DFT results

monoclinic hafnium oxide, (Ca_Hf + Liᵢ) complex
functional: DFT-r2SCAN
complex binding energy (Ca_Hf²⁻ + Liᵢ⁺ -> (Ca_Hf–Liᵢ)⁻, positive = bound): 0.77 eV

4H-silicon carbide, (V_Si + Hᵢ) complex
functional: DFT-HSE06
remark: v_Si–H_i can rearrange into a lower defect; v_Si can rearrange into a lower defect
complex binding energy (V_Si⁻ + Hᵢ⁺ -> (V_Si–Hᵢ)⁰, positive = bound): 3.96 eV
complex binding energy (V_Si⁰ + Hᵢ⁻ -> (V_Si–Hᵢ)⁻, positive = bound): 4.76 eV
complex binding energy (V_Si⁻ + Hᵢ⁻ -> (V_Si–Hᵢ)²⁻, positive = bound): 3.81 eV
complex binding energy (V_Si²⁻ + Hᵢ⁻ -> (V_Si–Hᵢ)³⁻, positive = bound): 3.63 eV

silicon (Si), (Se_Si + V_Si) complex
functional: DFT-r2SCAN
complex binding energy (Se_Si⁺ + V_Si⁰ -> (Se_Si–V_Si)⁺, positive = bound): 2.36 eV
complex binding energy (Se_Si⁺ + V_Si⁻ -> (Se_Si–V_Si)⁰, positive = bound): 2.49 eV
complex binding energy (Se_Si⁰ + V_Si⁻ -> (Se_Si–V_Si)⁻, positive = bound): 2.26 eV

gallium phosphide (GaP), (V_Ga + Hᵢ) complex
functional: DFT-r2SCAN
remark: v_Ga can rearrange into a lower defect
complex binding energy (V_Ga⁻ + Hᵢ⁺ -> (V_Ga–Hᵢ)⁰, positive = bound): 2.14 eV
complex binding energy (V_Ga²⁻ + Hᵢ⁺ -> (V_Ga–Hᵢ)⁻, positive = bound): 2.44 eV
complex binding energy (V_Ga³⁻ + Hᵢ⁺ -> (V_Ga–Hᵢ)²⁻, positive = bound): 2.76 eV